Calculated properties

compound, symmetry, theory, remark, result, lab value
Pr2CoCrO6, P2_1/c, DFT-r2SCAN, -, E_f -2.81 eV atom⁻¹, -
Ba2H3PO3(HPO3)2, P1, DFT-r2SCAN, -, theoretical density 3.13 g/cm3; E_compound − E_competing phases 29 meV/atom; cohesive energy per atom 4.78 eV atom⁻¹, -
Pu4Ru3Hg2, P-3m1, DFT-PBE, -, magnetization M 2.11 μB/atom, -
FeBO3, Pnma, r²SCAN+U, -, highest magnetic moment on any atom 4.02 μ_B; spontaneous magnetization 0.00 T; energy of the lowest non-ferromagnetic order relative to the ferromagnetic state -116 meV per magnetic atom, "FeBO3 (R-3c): ordered moment = 4.7 μB (for Fe, 77 K), saturation magnetisation = 0.0115 T (300 K)"
half-Heusler TaRuSb, -, r²SCAN+rVV10, -, E_f -0.46 eV atom⁻¹, -
Cs3NbO2(O2)2, P-42m, DFT-r2SCAN, -, mean atomic volume 22.0 Å^3/atom, -
Pm2Pd6B, P4/mmm, DFT-r2SCAN, 4f moments left out, magnetization M 0.00 μB/atom, -
S2Br, Pban, r²SCAN+D4, -, calculated E_gap 2.27 eV, -
CaTa2S4, Pnnm, DFT-r2SCAN, -, theoretical density 6.35 g/cm3; E_compound − E_competing phases 27 meV/atom; cohesive energy per atom 5.84 eV atom⁻¹, -
SrAl2ThO6, I4/mmm, DFT-PBEsol, -, mean atomic volume 10.7 Å^3/atom, -
CuH2F4, P2_1/c, r²SCAN+rVV10, -, E_f -1.72 eV atom⁻¹, -
MnAl2Te4, I-4, r²SCAN+rVV10, -, calculated E_gap 1.88 eV, -
Fr2CsScBr6, Fm-3m, G0W0 with spin-orbit coupling, -, calculated E_gap 6.41 eV, -
LuTaO4, Pnna, DD-r²SCANH with spin-orbit coupling, -, calculated E_gap 6.78 eV, -
NaSrZn2Ge2, P-3m1, DFT-r2SCAN, -, E_f -0.35 eV atom⁻¹, -
SmPt4In, F-43m, DFT-r2SCAN, 4f moments left out, magnetization M 0.00 μB/atom, -